An O atom (bonded to 2 Ga and 1 Zn; 2.77 Å from the defect) at an O vacancy (charge 0; the missing O was bonded to 3 Ga; nearest metals Ga at 1.5 Å, Ga at 1.9 Å, Ga at 2.5 Å, Ga at 3.1 Å and Ga at 3.5 Å) in amorphous Ga-Zn oxide (Ga:Zn = 5:1) was studied in DFT-r2SCAN (remark: not checked against measurements; a learned potential made the glass; with the core hole its sign may differ), where its initial-state O 1s binding-energy shift (relative to its element's mean in the defect-free film) equals -0.35 eV and its initial-state O 1s binding-energy shift (relative to the same atom without the defect) equals -0.24 eV.

Nitrogen on the oxygen site in bixbyite indium(III) oxide (space group Ia-3) (most stable geometry for each charge state) was studied in DFT-r2SCAN (remark: not checked against measurements), where its relaxation volume (charge 0) equals 2.4 Å³.

Within DFT-HSE06, V_O defect in the interface region of SiO2 on Si(110) (d = 0.2 Å from interface 1 into a-SiO2, local coordination 2 × Si) (remark: one site in one model; this method missed its lab check) is found to have an isotropic Si-29 hyperfine coupling of the atom with the most spin (charge state +1) of -238.5 MHz.

Within r2SCAN+rVV10//rev-vdW-DF2, the reaction Al(Me-amd)(CH3)2* → Al(Me-amd)(CH3)* + CH3* on Ni(111) (Me-amd: N,N'-dimethylacetamidinate) (remark: the same calculation in rev-vdW-DF2 missed its lab check) is found to have an activation barrier from the adsorbed reactant of 0.01 eV and an energy of the transition state relative to the gas-phase reactant of -2.10 eV.

Within RPBE//rev-vdW-DF2, the surface dissociation step CH3* + * → CH2* + H* on Al/Sc-terminated Al3Sc(111) (remark: not checked against measurements) is found to have a reaction energy (each species adsorbed separately) of -0.17 eV.

NH3* + Cl* → NH2* + HCl* on CoSi(100) (Co/Si termination) was studied in r2SCAN+rVV10//rev-vdW-DF2 (remark: not checked against measurements; the energy of spin polarization is rev-vdW-DF2's; the slab's lower magnetic state isn't used), where its reaction energy (each species adsorbed separately) equals 1.04 eV.

An inhibitor layer of trichloro(propyl)silane (bound by Si(nPr)Cl3 + H* → SiC3H7Cl2* + HCl) on OH-terminated amorphous HfO2 (6.7 OH nm⁻²) (A = 1.19 nm² per cell) was studied in ωB97M-V//r2SCAN+rVV10 (remark: r2SCAN+rVV10 missed its lab check on layers' densities and losses; one patch of a glass that a learned potential made), where its saturation coverage (until sites run out or further molecules gain over 0.8 eV less than the first) equals 2.5 molecules per nm².

Within HSE06 on r2SCAN geometries, an O atom (neighbours Ga at 1.92 Å (which has 5 O), In at 2.05 Å (5 O), In at 2.16 Å (6 O); 2.69 Å from the defect) at interstitial H (charge -1; as H on metal; nearest metals Zn at 1.5 Å, Ga at 2.1 Å, In at 2.6 Å, In at 3.2 Å and Ga at 3.5 Å) in amorphous In-Ga-Zn-O (In:Ga:Zn = 2:1:1) (remark: such values missed their lab check; a learned potential made the glass; usually not the lowest form at this charge) is found to have a quadrupole coupling C_Q of ¹⁷O of 5.20 MHz and a field-gradient asymmetry η of 0.22.

Within rev-vdW-DF2, the elementary step MoOI4* + * → MoOI3* + I* on tetragonal MoSi2(112) with Si termination is found to have a Mo-I distance in the transition state (breaking bond) of 3.51 Å, a magnitude of the transition state's imaginary frequency (rigid slab) of 39 cm-1, a net Bader charge on the adsorbate in the transition state of -1.75 e and a zero-point correction to the forward barrier of 0.00 eV.

Within RPBE//r2SCAN+rVV10, the reaction O-H* + HfCp(NMe2)3 → O-Hf(C5H5)(NMe2)2* + HNMe2 (first ligand exchange) on hydroxylated monoclinic ZrO2(001), with 7.5 bridging OH per nm² (in-plane supercell area of 1.07 nm²) (remark: not checked against measurements; a ligand has slipped in that state) is found to have an adsorption energy before reaction (negative if bound) of 2.18 eV.

Within r2SCAN+rVV10//rev-vdW-DF2, adsorbed CuO(hfac) on copper (111) (hfac: hexafluoroacetylacetonate) (remark: the same calculation in rev-vdW-DF2 missed its lab check) is found to have a formation energy (against Cu(s), H2O(g), CH4(g), HF(g) and H2(g)) of 10.44 eV.

Within transition-state theory on HSE06-D3(BJ)//r2SCAN+rVV10, the reaction O-[C5H13O2Si]* + MoCl5 → O-MoCl4* + [C5H13O2Si]Cl* at a full inhibitor layer of trimethoxy(propyl)silane (bound by Si(nPr)(OMe)3 + H* → SiC5H13O2* + CH4O; 2.0 per nm²), less one molecule per cell, on amorphous TiO2 with 4.1 OH per nm² (1.46 nm² cell, gas at 10 Pa) (remark: not checked against measurements; from a constrained structure, not a true saddle; one patch of a glass that a learned potential made; the true top may be higher; with estimated vibrations) is found to have a log10 of the rate constant of the reaction from the adsorbed state in s⁻¹ (400 °C) of 4.1.

AlH2(CH3)* → AlH(CH3)* + H* on the Al-terminated Al3Ti(110) surface was studied in harmonic transition-state theory on r2SCAN+rVV10//rev-vdW-DF2 (remark: the same calculation in rev-vdW-DF2 missed its lab check on barriers), where its log10 of the forward rate constant in s⁻¹ (200 °C) equals 9.5, its log10 of the forward rate constant in s⁻¹ (300 °C) equals 10.3, its log10 of the forward rate constant in s⁻¹ (400 °C) equals 10.8, its log10 of the backward rate constant in s⁻¹ (300 °C, per site at unit coverages) equals 10.4 and its log10 of the reaction probability per collision from the gas (300 °C) equals 0.0.

Within RPBE + defect scattering theory, Al3Ta (space group I4/mmm) (D022 structure) (remark: not checked against measurements; only the initial slope, as a whole at.% may add far less; may not be converged with the cell's size; spin-orbit coupling would change it) is found to have a residual resistivity per at.% of excess Ta (dilute limit, with Ta on Al's site as the compensating defect, at the 2b Al site) of 85.0 μΩ cm.

Within HSE06 + transition-state theory with r2SCAN prefactors, an interstitial H2 molecule in amorphous In-Ga-Zn oxide (In:Ga:Zn = 5:1:3) (void-adjacent site average) (remark: a learned potential made the glass; not checked against measurements) is found to have a log10 of the lowest-barrier hop's rate per second (charge 0, from H2 to one H on metal and a hydroxyl, at 100 °C) of 7.4, a log10 of the lowest-barrier hop's rate per second (charge 0, from H2 to one H on metal and a hydroxyl, at 250 °C) of 8.8 and a log10 of the lowest-barrier hop's rate per second (charge 0, from H2 to one H on metal and a hydroxyl, at 400 °C) of 9.5.

A free-standing 0.45 nm thick (100) film of IrAl (space group Pm-3m) (3 atomic layers, symmetric Al termination) was studied in PBEsol on rescaled r2SCAN geometries, where its density of states at the Fermi level equals 0.664 states/(eV atom).

the gas-phase dissociation Zr(O)H2⁻ → Zr(O)H⁻ + H was studied in ωB97M-V//ωB97X-D3(BJ) (remark: not checked against measurements), where its dissociation energy at 0 K equals 3.17 eV.

Interstitial tin in TiSi2 (titanium disilicide) (space group Fddd) was studied in DFT-r2SCAN (remark: not checked against measurements; it pushes an atom of Si off its site), where its solution energy (against bulk Sn) equals 3.55 eV.

vacancy-compensated Sr-doped Pca2₁ ZrO2 (Sr on 6.25% of cation sites, vacancies on 3.12% of O sites) with the dopants filling adjacent cation planes normal to b in turn (variable-cell relaxation to zero stress, Zr30Sr2O62 supercell) was studied in DFT (LDA) (remark: not checked against measurements), where its Hill bulk modulus equals 206 GPa and its Hill shear modulus equals 95 GPa.

A Si dangling bond (backed by three Si, a centre of the Pb family) near the interface of HfO2/SiO2 on Si(110) (0.9 Å into the Si from interface 1, the upper (110) face of Si against SiO2, total charge 0, reaction: Si• + H2 → Si-H + H) was studied in r2SCAN + transition-state theory with a kT/h prefactor (remark: one path at one site in one model; the released atom ends up bonded, not free; the same calculation in HSE06 missed its lab check), where its log10 of the zero-point-corrected forward rate per second (at 125 °C) equals -2.1, its log10 of the zero-point-corrected forward rate per second (at 400 °C) equals 4.2, its log10 of the zero-point-corrected reverse rate per second (at 125 °C) equals 3.3 and its log10 of the zero-point-corrected reverse rate per second (at 400 °C) equals 7.5.

An O atom (in a molecule with no bond to the surface; bonded to C and Si; accepting an H bond from O) of intact adsorbed SiMe3(OEt) on α-cristobalite SiO2(101) with 4.9 single silanols per nm² (coverage 0.61 per nm²) was studied in PBEsol ΔSCF on r2SCAN+rVV10 geometries (remark: its lab check passed, but had no case like this), where its core-level O 1s binding energy (from the vacuum level of the adsorbate-free surface, calibrated to one measured line) equals 537.82 eV and its core-level O 1s binding-energy shift (relative to the substrate's own line) equals -0.12 eV.

A free-standing 0.35 nm thick (10-10) film of VSi2 (space group P6222) (5 atomic layers, both faces Si-terminated and cut 0.64 Å above the next Si layer, 300 K, current along [1-210]) was studied in RPBE on rescaled r2SCAN geometries (remark: not checked against measurements; functionals differ widely on its moments), where its ballistic conductance per width (Fermi level shifted by -0.2 eV) equals 3.29 G₀/nm, its ballistic conductance per width (Fermi level shifted by -0.1 eV) equals 3.20 G₀/nm, its ballistic conductance per width (Fermi level shifted by +0.1 eV) equals 2.60 G₀/nm and its ballistic conductance per width (Fermi level shifted by +0.2 eV) equals 3.03 G₀/nm.

a C dangling bond (backed by three Si, a C adatom over a second-layer C) with N in place of the C near the interface of SiO2 on the polar faces of 4H-SiC (0.4 Å into the amorphous SiO2 from interface 1, the Si face (0001) of 4H-SiC against SiO2) was studied in DFT-r2SCAN (remark: one site in one model; the same calculation in HSE06 missed its lab check), where its transition level above valence band of 4H-SiC (+2/+1) equals 0.19 eV.

Within ωB97M(2)//PBE0-D3(BJ), the gas-phase reaction IrH(PF3)4 → Ir(PF3)4 + H (remark: not checked against measurements) is found to have a bond dissociation enthalpy at 298 K of 357.4 kJ/mol.

Within rev-vdW-DF2//r2SCAN+rVV10, HCl adsorbed on GaN(0001), with H on three in four of the top Ga atoms (coverage 0.95 per nm², reacted: split into Cl (on Ga) and H2 (with H from the surface, unbound), 1 Cl-H bond opened) (remark: not checked against measurements; the slab has an unscreened polarization field; other products may be lower) is found to have a reactive adsorption energy from the gas (negative if exothermic) of -1.30 eV.

gaseous PtI3 (name: platinum triiodide) was studied in CCSD(T)//ωB97X-D3(BJ) (remark: not checked against measurements), where its vertical ionization energy equals 8.51 eV and its adiabatic electron affinity equals 3.93 eV.

Within r2SCAN+rVV10, one H2O molecule in a-SiN:H with 20 at.% H (Si44N62H26 model) (energetically preferred site in one glass model, centered 2.12 Å from the nearest atom of the unperturbed network, closest approach H–N at 1.88 Å, guest at rest) (remark: the glass is a bond-switching model; for the intact gas, which may also react with the glass) is found to have a Bader charge of the molecule of -0.03 e, a longest bond length in the molecule of 0.986 Å, a largest displacement of an atom of the glass of 0.28 Å and a strain energy of the glass of 0.16 eV.

Within r2SCAN+rVV10, a superlattice built from repeated rutile TiO2/GeO2 (001) bilayers (period of 3 + 1 cation planes, relaxed to zero stress, Amm2 symmetry, axes referred to ideal rutile with a ≤ b) (remark: not checked against measurements) is found to have a lattice constant a of 4.540 Å, a lattice constant b of 4.540 Å, a lattice constant c of 2.940 Å, a volume per formula unit of 30.30 Å³ and a largest deviation of a cell angle from 90° of 0.3 degrees.

Within DFT-HSE06, V_O–H complex near the a-SiO2/a-InGaZnO4 interface, model 2 (in the amorphous InGaZnO4, 1.3 Å away from interface 2) (remark: one site in one model; a lower structure may be missing; the passivant doesn't stay bonded at the defect; its depth differs with its charge; not checked against measurements) is found to have a binding energy (positive if bound) relative to interstitial H 5.0 Å into the amorphous InGaZnO4 (Fermi level at the VBM of amorphous InGaZnO4) of 0.86 eV and a binding energy (positive if bound) relative to interstitial H 5.0 Å into the amorphous InGaZnO4 (Fermi level at the CBM of amorphous InGaZnO4) of 0.86 eV.

Within optB88-vdW//rev-vdW-DF2, the dissociation of adsorbed NH2 into adsorbed NH and adsorbed H on the Ru/Si-terminated (110) surface of CsCl-type RuSi (remark: not checked against measurements) is found to have a reaction energy (each species adsorbed separately) of 0.04 eV.

the gas-phase dissociative ionization e⁻ + FeCp(CO) → FeCp⁺ + CO + 2 e⁻ was studied in r2SCAN-D4//ωB97X-D3(BJ) (remark: not checked against measurements), where its thermochemical threshold energy at 0 K equals 8.97 eV.

Within r2SCAN ΔSCF on r2SCAN+rVV10 geometries, a surface Mo atom (bonded to H, O and 10 Mo; 1.1 Å below the adsorbate-free surface's top heavy atom) beside the adsorbed product of the step NH3 → NH2* + H* (NH3 dissociates at a bond to H) on p(2×1)-O/Mo(110) (0.5 ML, threefold hollow) (coverage 0.89 × 10¹⁴ cm⁻²) (remark: the product may have lower forms) is found to have a core-level Mo 3d5/2 binding energy (from the Fermi level, calibrated to one measured line) of 228.11 eV, a core-level Mo 3d5/2 binding-energy shift (relative to the substrate's own line) of 0.21 eV, an initial-state part of the Mo 3d5/2 shift (relative to the substrate's own line) of 0.28 eV and a final-state (screening) part of the Mo 3d5/2 shift (relative to the substrate's own line) of -0.07 eV.